Calculated properties

Al2 Cr2 V3 (R-3m), point defect Al(V)^{0} (next to 6 Al, 4 Cr and 4 V), 28-atom cell, μ_i = μ_i(pure element) by DFT-PBEsol → formation energy -0.12 eV
N1 Ti3 Zn1 (P63/mmc), point defect H(i)^{0}, 30-atom cell, μ_i = μ_i(pure element) by DFT-HSE06 (remark: doubtful: it includes the strain energy of another functional's geometry) → formation energy -0.25 eV
As2 Ni4 Sb1 Sr1 (P4/mmm), point defect O(i)^{0}, 32-atom cell, μ_i = μ_i(pure element) by DFT-HSE06 (remark: doubtful: it includes the strain energy of another functional's geometry) → formation energy -1.42 eV
Mg3 Mo1 N4 (C2/m), point defect V(N)^{0} (site 2 of 3), 48-atom cell, μ_i = μ_i(pure element) by DFT-HSE06 (remark: doubtful: it includes the strain energy of another functional's geometry) → formation energy 2.91 eV
Al3 Ga1 N6 Sc2 (P3m1), point defect V(N)^{0} (site 3 of 6), 48-atom cell, μ_i = μ_i(pure element) by optB86b-vdW (remark: doubtful: it includes the strain energy of another functional's geometry) → formation energy 3.23 eV
Al3 Ca2 Pt4 Si1 (P-4m2), point defect Ca(Pt)^{0} (site 1 of 3), 30-atom cell, μ_i = μ_i(pure element) by DFT-r2SCAN → formation energy 3.18 eV
Ba3 O7 Rh2 (I4/mmm), point defect V(O)^{0} (site 2 of 3), 24-atom cell, μ_i = μ_i(pure element) by DFT-HSE06 (remark: doubtful: it includes the strain energy of another functional's geometry) → formation energy 2.39 eV
Al2 Hf1 O9 Sr3 (P-3m1), point defect V(O)^{0} (next to 1 Al and 1 Hf), 45-atom cell, μ_i = μ_i(pure element) by DFT-r2SCAN (remark: doubtful) → formation energy 0.05 eV